SevenNet-0 (machine-learned potential) predicts that IrPd (I4_1/amd) (using the IrNi cell parameters) has an elastic modulus C44 of 247.1 GPa, a Poisson's ratio (Voigt–Reuss–Hill average) of 0.406, an aggregate compressional wave velocity V_P of 6.382 km/s, a polycrystalline transverse sound velocity of 2.536 km/s and a θ_D from the mean sound velocity of 366.7 K.
MACE-MPA-0 (machine-learned potential) gives CdScSbS (R3m) (using the CdInSbS cell parameters) an elastic modulus C44 of 11.24 GPa, a Poisson's ratio (Voigt–Reuss–Hill average) of 0.382, an aggregate compressional wave velocity V_P of 3.159 km/s, a polycrystalline transverse sound velocity of 1.379 km/s and a θ_D from the mean sound velocity of 147.2 K.
EAM (force field) predicts that Fe8PtNi (P3m1) has an elastic modulus C44 of 34.76 GPa, a Poisson's ratio (Voigt–Reuss–Hill average) of 0.374, an aggregate compressional wave velocity V_P of 4.102 km/s, a polycrystalline transverse sound velocity of 1.839 km/s and a θ_D from the mean sound velocity of 270.0 K.
EAM (force field) gives PtAu15 (P-6m2) an elastic modulus C44 of 21.62 GPa, a Poisson's ratio (Voigt–Reuss–Hill average) of 0.418, an aggregate compressional wave velocity V_P of 3.248 km/s, a polycrystalline transverse sound velocity of 1.217 km/s and a θ_D from the mean sound velocity of 160.2 K.
PET-OMat-S (machine-learned potential) gives TaTi5Pt2 (P-4m2) an elastic modulus C44 of 65.34 GPa, a Poisson's ratio (Voigt–Reuss–Hill average) of 0.306, an aggregate compressional wave velocity V_P of 5.064 km/s, a polycrystalline transverse sound velocity of 2.679 km/s and a θ_D from the mean sound velocity of 351.9 K.
PET-OMat-S (machine-learned potential) gives MnFe3 (P6_3/mmc) an elastic modulus C44 of 125.1 GPa, a Poisson's ratio (Voigt–Reuss–Hill average) of 0.182, an aggregate compressional wave velocity V_P of 6.348 km/s, a polycrystalline transverse sound velocity of 3.956 km/s and a θ_D from the mean sound velocity of 598.3 K.
MACE-MPA-0 (machine-learned potential) gives Hf3Ta2CrN6 (P3m1) an elastic modulus C44 of 73.36 GPa, a Poisson's ratio (Voigt–Reuss–Hill average) of 0.322, an aggregate compressional wave velocity V_P of 5.762 km/s, a polycrystalline transverse sound velocity of 2.950 km/s and a θ_D from the mean sound velocity of 446.6 K.
PET-OMat-S (machine-learned potential) predicts that HgCdSeTe (P-4m2) has an elastic modulus C44 of 20.18 GPa, a Poisson's ratio (Voigt–Reuss–Hill average) of 0.333, an aggregate compressional wave velocity V_P of 2.967 km/s, a polycrystalline transverse sound velocity of 1.486 km/s and a θ_D from the mean sound velocity of 154.0 K.